Simulation summary

Crystal & Space group & System & Theory & Remark & Result & lab value \\
\hline
HfZrO4 & P-1 & Pd on Zr's site, an ordered alloy & r2SCAN with HSE06 band edges & less sure for a partly filled d or f shell; an unsure finite-size correction; the host's gap may be too narrow & trap level E$_{t}$ − E$_{v}$ (4-/3-) 4.76 eV; trap depth E$_{c}$ − E$_{t}$ (4-/3-) 0.62 eV & - \\
Pb$_{2}$ZrTiO$_{6}$ & R3m & vanadium substituting for Pb, on the 3a site with 9 O neighbours at a mean 2.77 Å & r2SCAN with HSE06 band edges & less sure for a partly filled d or f shell; the carriers may be the host's own; a charge may not be stable; the host's gap is unsure; this method missed its lab check & trap level E$_{t}$ − E$_{v}$ (2-/0) 3.37 eV; trap depth E$_{c}$ − E$_{t}$ (2-/0) 0.51 eV & - \\
MgZnO$_{2}$ & Pmc2$_{1}$ & In substituting for Mg, an ordered alloy & DD-RSH-CAM & a lower state may be missing; a charge may not be stable; the host's gap may be too wide; this method missed its lab check & acceptor ionization energy (-/0) 5.67 eV; trap depth E$_{c}$ − E$_{t}$ (-/0) 0.06 eV & - \\
wurtzite GaN & P63mc & Ca on Ga's site next to Fe on Ga's site, in its lowest form at each charge & HSEsol & not checked against measurements & trap level E$_{t}$ − E$_{v}$ (0/+) 0.02 eV; dε(+1/0)/dP, referenced to the VBM -5 meV/GPa; rate of change with pressure of E$_{C}$ − E$_{T}$ for the (+1/0) level 42 meV/GPa & - \\
monoclinic Ga$_{2}$O$_{3}$ & - & Li-Si pair ($\mathrm{Li_{Ga}}$–$\mathrm{Si_{Ga}}$), in its lowest form at each charge & DD-r2SCAN & its two charges lie on unlike sites or axes; not checked against measurements & acceptor ionization energy (-/0) 2.11 eV; dε(0/-1)/dP, referenced to the VBM 7 meV/GPa; rate of change with pressure of E$_{C}$ − E$_{T}$ for the (0/-1) level 38 meV/GPa & - \\
α-quartz SiO$_{2}$ & - & Ge-N pair ($\mathrm{Ge_{Si}}$–$\mathrm{N_{O}}$), in its lowest form at each charge & r2SCAN & not checked against measurements & acceptor ionization energy (-/0) 2.76 eV; dε(0/-1)/dP, referenced to the VBM 13 meV/GPa; rate of change with pressure of E$_{C}$ − E$_{T}$ for the (0/-1) level 80 meV/GPa & - \\
InAl3P4 & P-43m & interstitial Ni, an ordered alloy & HSE06 & a lower state may be missing; less sure for a partly filled d or f shell; the host's gap may be too narrow; this method missed its lab check & trap level E$_{t}$ − E$_{v}$ (0/+) 1.18 eV; donor ionization energy (0/+) 1.23 eV & - \\
interstitial O in amorphous Ga-Zn oxide (Ga:Zn = 1:1) & - & mean over sites & r2SCAN & a learned potential made the glass; not checked against measurements, and a related check on crystals missed & trap level E$_{t}$ − E$_{v}$ (2-/0) 0.48 eV & - \\
Al$_{4}$Sb$_{3}$As & P$\bar{4}$3m & interstitial O, an ordered alloy & DD-RSH-CAM & a lower state may be missing; spin-orbit coupling matters here, and is left out; this method missed its lab check & trap level E$_{t}$ − E$_{v}$ (0/+) 0.13 eV; donor ionization energy (0/+) 1.34 eV; trap level E$_{t}$ − E$_{v}$ (2-/0) 0.56 eV; trap depth E$_{c}$ − E$_{t}$ (2-/0) 0.92 eV & - \\
Mg$_{3}$CdTe$_{4}$ & P$\bar{4}$3m & As substituting for Te, an ordered alloy & DD-RSH-CAM & spin-orbit coupling matters here, and is left out; a charge may not be stable; this method missed its lab check & trap level E$_{t}$ − E$_{v}$ (+/3+) 0.24 eV; trap depth E$_{c}$ − E$_{t}$ (+/3+) 3.12 eV; trap level E$_{t}$ − E$_{v}$ (0/+) 0.89 eV; donor ionization energy (0/+) 2.46 eV; acceptor ionization energy (-/0) 0.91 eV; trap depth E$_{c}$ − E$_{t}$ (-/0) 2.44 eV & - \\
monoclinic HfO$_{2}$ & P2$_{1}$/c & W-vacancy pair ($\mathrm{W_{Hf}}$–$\mathrm{V_{O}}$), on the O site with 3 Hf neighbours at a mean 2.08 Å, net spin 3 μB at charge -1 and 2 μB at charge -2 & DD-r2SCAN & the spin is unsure & trap level E$_{t}$ − E$_{v}$ (2-/-) 5.43 eV; trap depth E$_{c}$ − E$_{t}$ (2-/-) 1.15 eV & - \\
Al$_{8}$SbAs$_{7}$ & F$\bar{4}$3m & interstitial Cu, an ordered alloy & DD-RSH-CAM + a hydrogenic model with r2SCAN's band mass & a lower state may be missing; less sure for a partly filled d or f shell; this method missed its lab check & trap level E$_{t}$ − E$_{v}$ (0/+) 1.75 eV; donor ionization energy (0/+) 0.03 eV & - \\
diamond cubic Si & Fd-3m & As on Si's site next to Te on Si's site, in its lowest form at each charge & r2SCAN & the pair may not be bound; one charge would lose its carrier to a band & trap level E$_{t}$ − E$_{v}$ (+/2+) -0.13 eV; dε(+2/+1)/dP, referenced to the VBM -13 meV/GPa; rate of change with pressure of E$_{C}$ − E$_{T}$ for the (+2/+1) level -4 meV/GPa & - \\
zinc-blende ZnSe & F-43m & As on Se's site, net spin 1 μB at charge 0 and 0 μB at charge -1 & HSE06 & - & acceptor ionization energy (-/0) 0.57 eV; trap depth E$_{c}$ − E$_{t}$ (-/0) 1.85 eV & ZnSe (F-43m): defect level above the valence band 105 meV, or 0.105 eV (for As, acceptor, Se site, approximate), defect level above the valence band 0.7 eV (for As, acceptor, on Se site) \\
MgZn$_{3}$Se$_{4}$ & P$\bar{4}$3m & interstitial B, an ordered alloy & DD-RSH-CAM & a lower state may be missing; this method missed its lab check & trap level E$_{t}$ − E$_{v}$ (+/3+) 1.42 eV; trap depth E$_{c}$ − E$_{t}$ (+/3+) 1.95 eV; trap level E$_{t}$ − E$_{v}$ (0/+) 2.52 eV; donor ionization energy (0/+) 0.85 eV; acceptor ionization energy (-/0) 2.83 eV; trap depth E$_{c}$ − E$_{t}$ (-/0) 0.54 eV & - \\
Ir atom inserted into amorphous SrTiO$_{3}$ & - & mean over cells' lowest sites & r2SCAN+rVV10 on r2SCAN geometries & not checked against measurements; a learned potential made the glass & trap level E$_{t}$ − E$_{v}$ (2+/3+) 1.49 eV; trap level E$_{t}$ − E$_{v}$ (+/2+) 1.61 eV; trap level E$_{t}$ − E$_{v}$ (-/+) 2.53 eV & - \\
rhombohedral Bi$_{2}$Se$_{3}$ & - & interstitial Al & HSE06 + a hydrogenic model with r2SCAN's band mass & a lower state may be missing; spin-orbit coupling matters here, and is left out; this method missed its lab check & trap level E$_{t}$ − E$_{v}$ (2+/3+) 0.83 eV; trap depth E$_{c}$ − E$_{t}$ (2+/3+) 0.01 eV; trap level E$_{t}$ − E$_{v}$ (+/2+) 0.84 eV; trap depth E$_{c}$ − E$_{t}$ (+/2+) 0.00 eV; trap level E$_{t}$ − E$_{v}$ (0/+) 0.84 eV; donor ionization energy (0/+) 0.00 eV & - \\
4H-SiC & - & Si-vacancy pair ($\mathrm{Si_{C}}$–$\mathrm{V_{C}}$), in its lowest form at each charge & HSE06 & its two charges lie on unlike sites or axes; not checked against measurements & trap level E$_{t}$ − E$_{v}$ (0/+) 1.36 eV; dε(+1/0)/dP, referenced to the VBM -4 meV/GPa; rate of change with pressure of E$_{C}$ − E$_{T}$ for the (+1/0) level 6 meV/GPa & - \\
zinc-blende GaSb & F-43m & Rh on Ga's site & DD-RSH-CAM & an unsure finite-size correction; spin-orbit coupling matters here, and is left out; less sure for a partly filled d or f shell; a charge may not be stable & trap level E$_{t}$ − E$_{v}$ (2-/-) 0.88 eV; trap depth E$_{c}$ − E$_{t}$ (2-/-) 0.14 eV & - \\
rhombohedral LaAlO$_{3}$ & - & Cr substituting for Al, in its lowest form at each charge & DD-r2SCAN & not checked against measurements & trap level E$_{t}$ − E$_{v}$ (0/+) 1.66 eV & - \\
monoclinic ZrO$_{2}$ & P2$_{1}$/c & Pd substituting for Zr, net spin 1 μB at charge -1 and 0 μB at charge -2, in a metastable form at charge -1 & HISS & this method missed its lab check & trap level E$_{t}$ − E$_{v}$ (2-/-) 2.31 eV; trap depth E$_{c}$ − E$_{t}$ (2-/-) 3.83 eV & - \\
Zn$_{2}$SnO$_{4}$ & P4$_{1}$22 & P substituting for Sn & DD-RSH-CAM + a hydrogenic model with r2SCAN's band mass & the host's gap may be too wide; this method missed its lab check & trap level E$_{t}$ − E$_{v}$ (0/+) 4.75 eV; donor ionization energy (0/+) 0.03 eV & - \\
diamond-cubic Ge & Fd-3m & Bi on Ge's site next to interstitial O, net spin 1 μB at charge 0 and 0 μB at charge -1 & r2SCAN & one charge is never the lowest (negative U); the pair isn't bound at some charges; this method missed its lab check & acceptor ionization energy (-/0) 0.18 eV; trap depth E$_{c}$ − E$_{t}$ (-/0) 0.27 eV & - \\
zinc blende CdTe & - & Pb substituting for Cd, net spin 0 μB at charge +2 and 1 μB at charge +1 & DD-r2SCAN & - & trap level E$_{t}$ − E$_{v}$ (+/2+) 0.11 eV; trap depth E$_{c}$ − E$_{t}$ (+/2+) 1.69 eV & - \\